Q: What does HSE06 give for a slab cut parallel to the (100) plane of WRuO₄ (~10 Å slab cut parallel to {110} of the tetragonal parent structure, with S occupying the outermost O sites)?
A: The theoretical band gap is 0.00 eV.